1. Pb<sub>3</sub>TiO<sub>5</sub> (P2<sub>1</sub>, No. 4), Li<sub>i</sub>: the study of a defect (r²SCAN, against HSE06's band edges) defect formation energy (DFE) with E<sub>F</sub> at the center of the band gap, under defect-favoring growth conditions 0.96 eV, energy to form the interstitial from its elemental reservoir at a mid-gap Fermi level -1.29 eV
2. TeSe (P1, No. 1), Al<sub>i</sub>: the study of a defect (r²SCAN+rVV10, against HSE06's band edges) defect formation energy (DFE) with E<sub>F</sub> at the center of the band gap, under defect-favoring growth conditions 2.67 eV, energy to form the interstitial from its elemental reservoir at a mid-gap Fermi level 0.18 eV
3. Cd<sub>2</sub>ZnS<sub>3</sub> (Imm2, No. 44), N<sub>S</sub>: the study of a defect (r²SCAN, against HSE06's band edges) defect formation energy (DFE) with E<sub>F</sub> at the center of the band gap, under defect-favoring growth conditions 2.70 eV
4. ScSe<sub>2</sub> (C2/m, No. 12), S<sub>i</sub>: the study of a defect (r²SCAN, against HSE06's band edges) defect formation energy (DFE) with E<sub>F</sub> at the center of the band gap, under defect-favoring growth conditions 1.61 eV, energy to form the interstitial from its elemental reservoir at a mid-gap Fermi level 1.23 eV
5. In<sub>2</sub>Se<sub>5</sub> (C2/m, No. 12), Ca<sub>In</sub>: the study of a defect (r²SCAN+rVV10, against HSE06's band edges, with one trapped carrier's self-interaction removed) defect formation energy (DFE) with E<sub>F</sub> at the center of the band gap, under defect-favoring growth conditions 0.40 eV
6. ZnAlAsSe (R3m), Bi on Se's site: the study of a defect (r²SCAN, against HSE06's band edges, with one trapped carrier's self-interaction removed) defect formation energy (DFE) with E<sub>F</sub> at the center of the band gap, under defect-favoring growth conditions 1.34 eV
7. K2SrTh2Mo6O24 (P-1), Bi on Th's site: the study of a defect (r²SCAN, against HSE06's band edges, with one trapped carrier's self-interaction removed) defect formation energy (DFE) with E<sub>F</sub> at the center of the band gap, under defect-favoring growth conditions 0.75 eV
8. antifluorite Mg<sub>2</sub>C, Ni<sub>i</sub>: the study of a defect (r²SCAN, against HSE06's band edges) defect formation energy (DFE) with E<sub>F</sub> at the center of the band gap, under defect-favoring growth conditions 2.99 eV, energy to form the interstitial from its elemental reservoir at a mid-gap Fermi level 2.62 eV
9. La3YO6 (R-3), interstitial As: the study of a defect (r²SCAN, against HSE06's band edges) defect formation energy (DFE) with E<sub>F</sub> at the center of the band gap, under defect-favoring growth conditions 3.16 eV, energy to form the interstitial from its elemental reservoir at a mid-gap Fermi level 3.16 eV
10. ordered In<sub>0.5</sub>Al<sub>0.5</sub>N (Pna2<sub>1</sub>, No. 33), Cu<sub>Al</sub>: the study of a defect (r²SCAN, against HSE06's band edges) defect formation energy (DFE) with E<sub>F</sub> at the center of the band gap, under defect-favoring growth conditions 3.53 eV, defect formation energy at mid-gap on the lowest-energy site under the most favorable growth conditions 3.53 eV
11. beta-Ga<sub>2</sub>O<sub>3</sub> (C2/m, No. 12), Mn<sub>Ga</sub>: the study of a defect (r²SCAN, against HSE06's band edges) defect formation energy (DFE) with E<sub>F</sub> at the center of the band gap, under defect-favoring growth conditions -0.37 eV
12. As<sub>4</sub>Se<sub>3</sub> (Pnma, No. 62), Li<sub>i</sub>: the study of a defect (r²SCAN+rVV10, against HSE06's band edges) defect formation energy (DFE) with E<sub>F</sub> at the center of the band gap, under defect-favoring growth conditions 1.03 eV, energy to form the interstitial from its elemental reservoir at a mid-gap Fermi level -1.07 eV
13. AcH<sub>2</sub>I (P-3m1, No. 164), Sr<sub>Ac</sub>: the study of a defect (r²SCAN+rVV10, against HSE06's band edges) defect formation energy (DFE) with E<sub>F</sub> at the center of the band gap, under defect-favoring growth conditions 1.76 eV
14. Ba<sub>7</sub>Bi<sub>4</sub>O (C2/m, No. 12), S<sub>i</sub>: the study of a defect (r²SCAN+rVV10, against HSE06's band edges) defect formation energy (DFE) with E<sub>F</sub> at the center of the band gap, under defect-favoring growth conditions 1.36 eV, energy to form the interstitial from its elemental reservoir at a mid-gap Fermi level -2.54 eV
15. fergusonite LuNbO4 (C2/c), interstitial Ga: the study of a defect (r²SCAN, against HSE06's band edges) defect formation energy (DFE) with E<sub>F</sub> at the center of the band gap, under defect-favoring growth conditions 1.09 eV, energy to form the interstitial from its elemental reservoir at a mid-gap Fermi level 1.09 eV
16. SrCaU<sub>2</sub>O<sub>8</sub> (R-3m, No. 166), Rh<sub>Sr</sub>: the study of a defect (r²SCAN, against HSE06's band edges) defect formation energy (DFE) with E<sub>F</sub> at the center of the band gap, under defect-favoring growth conditions 1.12 eV